Simulation summary

We ran PBEsol on alpha-CsSnI$_{3}$ (Pm$\bar{3}$m, No. 221) (+2.4% uniaxial strain along [111], other dimensions held) (remark: doubtful: the gap is so narrow that the bands may be inverted) and found that its directionally averaged hole effective mass (harmonic mean) is 0.027 m_e.
We ran LDA on Ga2AlSbAs2 (I-4m2) and found that its directionally averaged hole effective mass (harmonic mean) is 0.079 m_e.
When gamma-Li$_{3}$AsO$_{4}$ (Pnma, No. 62) (+0.75% biaxial strain in the (001) plane) is calculated with PBE (remark: doubtful), the directionally averaged hole effective mass (harmonic mean) is 4.553 m_e.
When KTlBr$_{2}$ (P$\bar{3}$m1, No. 164) is calculated with PBEsol, the directionally averaged hole effective mass (harmonic mean) is 1.033 m_e, the arithmetic mean of the Voigt and Reuss shear moduli is 7.02 GPa, the VRH Young's modulus is 18.65 GPa, the C$_{11}$ is 22.67 GPa and the C$_{12}$ is 14.77 GPa.
We ran LAK on InGa$_{3}$O$_{6}$ (Cm, No. 8) (remark: doubtful) and found that its directionally averaged hole effective mass (harmonic mean) is 0.825 m_e.
We ran PBE on monoclinic WO3 (P21/c) (remark: doubtful) and found that its directionally averaged hole effective mass (harmonic mean) is 1.645 m_e.
We ran LDA on InGa2AlAs4 (Pm) and found that its directionally averaged hole effective mass (harmonic mean) is 0.084 m_e.
When PbHfO3 (Pm-3m) (on the lattice of PbTiO3) is calculated with PBEsol, the directionally averaged hole effective mass (harmonic mean) is 0.381 m_e, the arithmetic mean of the Voigt and Reuss shear moduli is 127.0 GPa, the VRH Young's modulus is 336.6 GPa, the C$_{11}$ is 637.6 GPa and the C$_{12}$ is 163.4 GPa.
When NaLaHfTiO$_{6}$ (F$\bar{4}$3m, No. 216) is calculated with LAK (remark: doubtful), the directionally averaged hole effective mass (harmonic mean) is 1.415 m_e.
We ran PBE on K$_{2}$AgBi (Cmcm, No. 63) (+1.5% uniaxial strain along [100]) and found that its directionally averaged hole effective mass (harmonic mean) is 1.290 m_e, its energy relative to the unstrained structure is 0.725 meV/atom and its tension-positive uniaxial stress is 0.426 GPa.
When AlGaHfMoO8 (Cm) (+1.2% biaxial strain in the (010) plane) is calculated with PBEsol (remark: doubtful), the directionally averaged hole effective mass (harmonic mean) is 6.010 m_e.
We ran r²SCAN on GeSn$_{2}$N$_{4}$ (P2$_{1}$/m, No. 11) (+3% uniaxial strain along [001]) (remark: doubtful) and found that its directionally averaged hole effective mass (harmonic mean) is 4.189 m_e.